{"formula": "GaAlO3", "sg": "Cm", "xc": "PBEsol", "remark": "doubtful: it relaxed to a cell whose proportions differ from the given one's by over 8%", "volume per atom [A^3/atom]": 13.2}
{"formula": "Cs4Pt2S2TeSe", "sg": "No. 8", "xc": "LDA", "direction-averaged hole mass m_h (harmonic mean) [mₑ]": 0.867, "VRH shear modulus G [GPa]": 12.24, "Young's modulus E in the Hill approximation [GPa]": 32.90, "highest Γ-point phonon frequency of the simulation cell [cm-1]": 319.7, "ν_H": 0.344, "longitudinal acoustic velocity (polycrystalline average) [km s⁻¹]": 2.778}
{"formula": "Sc2OS2", "sg": "Cmc21", "xc": "r²SCAN+D3(BJ)", "volume per atom [A^3/atom]": 16.1}
{"formula": "AgMg2AlTe4", "sg": "No. 121", "case": "P = 1.5 GPa", "xc": "HSEsol", "computed E_g [eV]": 2.76}
{"formula": "KLiSe", "sg": "No. 62", "xc": "PBEsol", "direction-averaged optical dielectric constant": 4.282, "n_∞ (orientational average)": 2.069}
{"formula": "CuSiAsS", "sg": "No. 160", "xc": "r2SCAN", "C13 [GPa]": 41.72, "C33 [GPa]": 169.3, "C44 [GPa]": 34.27, "ν_H": 0.281, "longitudinal acoustic velocity (polycrystalline average) [km s⁻¹]": 5.737, "aggregate shear-wave velocity V_S [km s⁻¹]": 3.168}
{"formula": "AgAuCd2Ga2Te6", "sg": "No. 1", "xc": "r2SCAN", "highest Γ-point phonon frequency of the simulation cell [cm-1]": 215.7, "E_mix (ref. AgCdGaTe3 and AuCdGaTe3, both Cm) [meV/atom]": 1.061}
{"formula": "Ge5Si", "sg": "No. 119", "xc": "B3PW91", "remark": "doubtful: the k-mesh, or the interpolation on it, may be too coarse", "computed smallest direct gap [eV]": 1.465}
{"formula": "Ru2Pt3Ag", "sg": "P4/mmm", "xc": "r2SCAN", "remark": "without LO-TO splitting", "highest Γ-point phonon frequency [cm-1]": 212}
{"formula": "TiZrPtSe6", "sg": "No. 149", "xc": "optB88-vdW", "wavenumber of the lowest-lying optical phonon at the Brillouin zone centre (negative if imaginary) [cm-1]": -57.18}
{"formula": "ZrNbAl", "sg": "No. 139", "xc": "HSE06", "computed E_g [eV]": 0.00}
{"formula": "InAl2GaAs2Sb2", "sg": "Pm", "case": "-1.5% biaxial strain in the (010) plane", "xc": "r2SCAN", "remark": "without LO-TO splitting", "highest Γ-point phonon frequency [cm-1]": 368}
{"formula": "Ag2PbZrS2Se2", "sg": "No. 5", "xc": "r2SCAN", "computed smallest direct gap [eV]": 1.187}
{"formula": "RbAlSe2", "sg": "No. 140", "xc": "HSE06", "computed smallest direct gap [eV]": 3.983}
{"formula": "ZrTe2", "sg": "No. 166", "xc": "rVV10", "remark": "without LO-TO splitting", "highest Γ-point phonon frequency [cm-1]": 200}
{"formula": "Rb2NaMgF6", "sg": "No. 225", "xc": "HSE06", "remark": "doubtful: the average over energy may be far from the value at the Fermi level itself, and can even change the other way", "near-Fermi-level density of states (DOS, window half-width ≈ 0.2 eV) [states/eV per atom]": 1.179}
{"formula": "Cs2NaInBr6", "sg": "No. 225", "xc": "LDA", "volume per atom [A^3/atom]": 32.2}
{"formula": "O3-LiMoO2", "xc": "LAK", "near-Fermi-level density of states (DOS, window half-width ≈ 0.4 eV) [states/eV per atom]": 0.241}
{"formula": "YScSb2", "sg": "No. 166", "xc": "PBEsol", "formation energy [eV per atom]": -1.09}
{"formula": "vacancy-ordered double perovskite Rb2PtBr6", "sg": "Fm-3m", "xc": "r2SCAN", "remark": "without LO-TO splitting", "highest Γ-point phonon frequency [cm-1]": 231}
{"formula": "Sr5CaAg4Zn2", "sg": "No. 12", "xc": "PBEsol", "remark": "without LO-TO splitting", "highest Γ-point phonon frequency [cm-1]": 160}
{"formula": "LaPdSi", "sg": "No. 187", "xc": "BEEF-vdW", "formation energy [eV per atom]": -0.88}
{"formula": "LiScC", "sg": "F-43m", "case": "+2% uniaxial strain along [111], other dimensions held", "xc": "PBEsol", "energy difference ΔE with respect to the unstrained lattice [meV/atom]": 2.294, "uniaxial stress (tension positive) [GPa]": 3.319}
{"formula": "Sn5S3Se2", "sg": "No. 12", "xc": "r2SCAN", "remark": "without LO-TO splitting", "highest Γ-point phonon frequency [cm-1]": 193}